amorphous InGaZnO4 with a low mass density of 5.24 g cm⁻³, Zn atom (neighbours O at 1.92, 1.96, 2.04 and 2.21 Å; nearest metal Zn at 2.87 Å; 3.07 Å from the defect) at an O vacancy (charge +2; the missing O was bonded to 2 In and 2 Zn; nearest metals Zn at 2.3 Å, Zn at 3.1 Å, In at 3.1 Å and In at 3.2 Å)
functional: LAK ΔSCF on r2SCAN geometries
remark: not checked against measurements; a learned potential made the glass; without the cell's charged background, about 0.2 eV higher per unit of positive charge
ΔBE(Zn 2p) relative to the Zn mean in the defect-free film: 0.04 eV